Computed values

S2 Se2 Ti1 Zr1 (Cm) was studied in optB86b-vdW (remark: doubtful: it includes the strain energy of another functional's geometry), where its excess enthalpy over a mechanical mixture of P63mc ZrSSe and P63mc TiSSe equals 21.57 meV per atom.